Simulation summary

With MS2, we obtain for O at an interstitial site in orthorhombic Pd5Sr2Li5 (Pmmm, orthorhombic) an O–host binding energy for a single guest atom of 4.76 eV, a volume occupied by a single inserted O atom of 4.1 Å^3 and an O-induced change in net cell magnetic moment (one atom added) of 0.00 μ_B. With revTPSS, we obtain for O at an interstitial site in orthorhombic PtBaSi2 (Pmmn, orthorhombic) an O–host binding energy for a single guest atom of 3.89 eV, a volume occupied by a single inserted O atom of 8.9 Å^3 and an O-induced change in net cell magnetic moment (one atom added) of 0.00 μ_B. With DFT (r2SCAN), we obtain for O at an interstitial site in tetragonal Ir2Ti2Sm (I4/mmm, tetragonal) (remark: 4f moments left out) an O–host binding energy for a single guest atom of 3.46 eV, a volume occupied by a single inserted O atom of 3.9 Å^3 and an O-induced change in net cell magnetic moment (one atom added) of 0.00 μ_B. Calculations on O at an interstitial site in tetragonal IrHf3 (I-42m, tetragonal) with DFT (r2SCAN) yield an O–host binding energy for a single guest atom of 5.16 eV, a volume occupied by a single inserted O atom of 9.6 Å^3 and an O-induced change in net cell magnetic moment (one atom added) of -0.67 μ_B.